DFT results

Formula, Case, Functional, Remark, Initial-state contribution to the O 1s binding energy shift from the average over O atoms in the defect-free film [eV], "ΔEB(O 1s, initial state) with respect to the same site in the defect-free cell [eV]"
InGaZnO4 in the amorphous state, "O atom (of a hydroxyl; neighbours Ga at 1.84 Å (which has 5 O), Zn at 2.00 Å (5 O); H at 0.995 Å; 1.0 Å from the defect) at interstitial H (charge -1; as a hydroxyl; nearest metals Zn at 2.3 Å, Ga at 2.5 Å, Zn at 2.8 Å, Ga at 2.9 Å and Ga at 3.2 Å)", r2SCAN meta-GGA, "not checked against measurements; a learned potential made the glass; it may ionize in a larger cell; metals trap two of the electrons, and in HSE06 such forms are almost never as stable as charge +1; includes a lasting rearrangement of the glass; without the cell's charged background, about 0.2 eV higher per unit of positive charge; with the core hole its sign may differ", 0.49, -0.26